Simulation summary

Task: estimate the PET-OMat-S (machine-learned potential) result for MoK2Cl3Br3 (space group R3m) (-2.25% uniaxial strain parallel to [0001]).
Answer: mean atomic volume 31 A^3/atom

Q: What does GGA-PBE give for SnPbSeTe (space group P4/mmm) (+1.5% uniaxial strain parallel to [100])?
A: The lattice parameter c is 6.312 angstrom, the crystal density is 6.962 g/cm3, the ⟨dNN⟩ is 3.156 angstrom, the min. Pb–1NN distance is 3.156 angstrom, the maximum distance from Pb to its first-shell neighbors is 3.172 angstrom and the average transverse strain is -0.450 %.